## hexagonal La2O3 (space group P-3m1, trigonal), neutral Cu at an interstitial site, La-rich case, periodic cell with 30 atoms
PET-OMat-S+D3(BJ) (machine-learned potential) results
defect formation energy: 3.67 eV

## Co2GeSi (space group P21), (100) surface, 9.1 Å film
DFT (LDA) results
remark: doubtful: it includes the strain energy of another functional's geometry
surface energy: 1.93 J/m²

## B3 In2 N5 (space group Imm2, orthorhombic)
DFT (PBEsol) results
mean electronic relative permittivity: 6.780
long-wavelength refractive index (mean over directions): 2.604

## NiTe, (10-10) film, about 14 Å thick, with Se for the outermost Te
DFT (LDA) results
density of states within about 0.2 eV of the Fermi level: 0.648 states/eV per atom

## S2 Se2 Tl3 V1 (space group Fmm2, orthorhombic)
MACE-MPA-0 (machine-learned potential) results
volume: 28.5 Å³ per atom

## H1 Nb1 (space group I4/mmm, tetragonal), (001) facet, d_slab = 7.9 Å
DFT (PBE) results
density of states within about 0.2 eV of the Fermi level: 0.793 states/eV per atom

## AlP, (110) film, about 10 Å thick, with As for the outermost P
DFT (PBE) results
electron affinity: 4.69 eV

## RuCuAl4 (space group R-3m)
DFT (r2SCAN) results
energy of formation: -0.29 eV per atom

## CuAu-ordered GaSb0.5As0.5 (space group P-4m2, tetragonal)
WC results
volume: 25.8 Å³ per atom

## ScAg2 (space group I4/mmm), Hf substituting for Sc, 11.1% Hf
DFT (PBE) results
lattice constant a: 3.565 Å
lattice constant c: 8.966 Å
mean distance from the doped site to its 10 nearest neighbours: 2.935 Å
change in volume per atom: -0.193 %

## zinc-blende AlAs (space group F-43m), Te substituting for As, 1 in 16
DFT (PBE) results
lattice constant a: 5.760 Å
mean distance from the doped site to its 4 nearest neighbours: 2.741 Å
change in volume per atom: 1.403 %

## Ga1 In5 P6 (space group P31m, trigonal), (10-10) facet, d_slab = 18.7 Å
PW91 results
electron affinity: 4.20 eV

## Hf1 Si1 Te1 (space group P4/nmm, tetragonal), Te-site Se, 1 out of 8
PBE+D3(BJ) results
density of states within about 0.4 eV of the Fermi level: 0.182 states/eV per atom

## ordered GaAs0.4Sb0.6, slab cut parallel to the (100) plane, ~8 Å slab cut parallel to {110} of the cubic parent structure, with N occupying the outermost As sites
r2SCAN+rVV10 results
computed band gap: 0.98 eV

## Al2 Li1 Ni1 (space group Fm-3m, cubic), neutral Li vacancy defect, 32 atoms/cell
DFT (PBE) results
mean outward shift of the defect site's first shell of neighbours: -0.108 Å
largest shift of a host atom: 0.108 Å

## ordered Zn0.5Cd0.5Ni2O4 (space group I-4m2, tetragonal)
CHGNet 0.3.0 (machine-learned potential) results
shear modulus (Hill average): 26.93 GPa
Young's modulus (Hill average): 74.56 GPa
highest zone-centre vibration of the computed cell: 593.7 cm⁻¹
Poisson's ratio (Hill average): 0.384
longitudinal speed of sound in a polycrystal: 4.957 km/s
transverse speed of sound in a polycrystal: 2.149 km/s

## In1 N3 Sc2 (space group I4/mmm, tetragonal), N-site Si (next to 4 In and 2 Sc), 1 out of 15
DFT (PBE) results
remark: doubtful
net spin moment of the cell: 1 μB

## Cd5SeTe4 (space group R3m), Sb substituting for Te (site 1 of 4), 25% Sb
PBE+D4 results
remark: doubtful
net spin moment of the cell: 0.132 μB
largest spin moment on one atom: 0.107 μB

## Ni3 Sb2 Sn2 (space group C2/m, monoclinic), Sb-site Si, 25% Si-doped, at a (001) biaxial strain of -1% (ordered structure's axes)
LAK results
density of states within about 0.4 eV of the Fermi level: 0.357 states/eV per atom

## C1 Ge5 Si6 (space group Pmm2, orthorhombic), Si-site B (site 2 of 4), 1 out of 12
PET-OMat-S (machine-learned potential) results
substitution energy: 1.48 eV

## Co4 Nb1 W1 (space group F-43m, cubic), neutral W-on-Co antisite defect, 24 atoms per supercell, pure elements as reference
DFT (PBEsol) results
defect formation energy: 0.70 eV

## Al4 As4 In3 P3 (space group R3m, rhombohedral), P-site Ge (site 3 of 3), 1 out of 12
r2SCAN+D3(BJ) results
remark: doubtful
substitution energy: 1.83 eV

## SnSb2Se2Te2 (space group R3m)
DFT (LDA) results
energy of formation: -0.22 eV per atom

## Al2 N4 Sc1 Y1 (space group Pmmm, orthorhombic)
PET-OMat-S (machine-learned potential) results
remark: doubtful: the cell and its end members may not have kept one structure
energy of mixing from YSc3N4 and YAl3N4 in the Pmmm structure: 142.1 meV/atom

## Ge1 N4 Si2 (space group I-42d, tetragonal), Si-site B, 1 out of 8
PBE+D3(BJ) results
remark: doubtful: it includes the strain energy of another functional's geometry
substitution energy: 2.59 eV

## HfWN2 (space group P-6m2), Zr substituting for Hf, 11.1% Zr
DFT (PBE) results
density of states within about 0.4 eV of the Fermi level: 0.180 states/eV per atom

## B1 C5 Hf3 Ta3 (space group Cm, monoclinic), Ta-site Ti (next to 1 B and 5 C), Ti doping level: 11.1%
DFT (PBE) results
density of states within about 0.4 eV of the Fermi level: 0.255 states/eV per atom

## Au1 In2, slab cut parallel to the (111) plane, ~11 Å thick
DFT (r2SCAN) results
work function: 4.19 eV

## ordered ZnS0.25Se0.25Te0.5 (space group Pmm2, orthorhombic)
r2SCAN+rVV10 results
computed band gap: 1.31 eV

## Ir1 Mn3 (space group P63/mmc, hexagonal)
DFT (PBEsol) results
density of states within about 0.2 eV of the Fermi level: 1.058 states/eV per atom

## RhO2 (space group P42/mnm), F substituting for O, 1 in 16
DFT (PBE) results
lattice constant a: 4.548 Å
lattice constant c: 3.118 Å
mean distance from the doped site to its 3 nearest neighbours: 2.087 Å
change in volume per atom: 1.138 %

## Sc4AlN5 (space group I4/m)
DFT (PBEsol) results
elastic constant C33: 417.0 GPa
elastic constant C44: 175.8 GPa
Poisson's ratio (Hill average): 0.204
longitudinal speed of sound in a polycrystal: 10.08 km/s
transverse speed of sound in a polycrystal: 6.141 km/s
elastic Debye temperature: 918.1 K